{"formula": "bixbyite diindium trioxide", "case": "technetium at the indium position, charge +2, spin 1, on the In site with 6 O at a mean 2.19 Å, about C2 symmetry, nucleus: In with 6 O at 2.12 to 2.36 Å, 3.87 Å from the atom with the most spin, mean of 2 alike", "xc": "DD-PBE0 on HSE06 geometries", "remark": "the isotropic part lacks core polarization", "indium-115 isotropic HFC constant [MHz]": 10.3, "axial hyperfine parameter b for indium-115 (with A∥ = a + 2b) [MHz]": 1.00}
{"formula": "indium gallium zinc oxide", "sg": "P2/m, No. 10", "case": "aluminum-lithium pair (Al_Zn–Li_Zn), Ga and Zn ordered in rows, charge +1, spin 1/2, about C1 symmetry, nucleus: In with 6 O at 2.15 to 2.26 Å, 3.12 Å from the atom with the most spin", "xc": "r2SCAN on HSE06 geometries", "remark": "the isotropic part lacks core polarization", "indium-115 isotropic HFC constant [MHz]": -16.2, "axial hyperfine parameter b for indium-115 (with A∥ = a + 2b) [MHz]": -0.47}